reduced-density amorphous InGaZnO4 (ρ = 5.24 g cm⁻³), O atom (bonded to 2 In and 2 Zn; 3.36 Å from the defect) at an O vacancy holding one H (charge +1; as H on metal; the missing O was bonded to 1 In, 1 Ga and 1 Zn; nearest metals Ga at 1.6 Å, Zn at 2.1 Å, In at 2.5 Å, Zn at 3.0 Å and In at 3.6 Å) by r2SCAN (remark: not checked against measurements; a learned potential made the glass; without the cell's charged background, about 0.2 eV higher per unit of positive charge; with the core hole its sign may differ) -> initial-state O 1s binding energy relative to the average for oxygen in the defect-free film -0.30 eV, O 1s binding energy shift in the initial-state approximation, relative to the same atom without the defect 0.02 eV